Mg1 O6 W2 in P3̄1m; r²SCAN; electronic DOS in a window of about ±0.2 eV centered on the Fermi energy: 0.711 states/eV per atom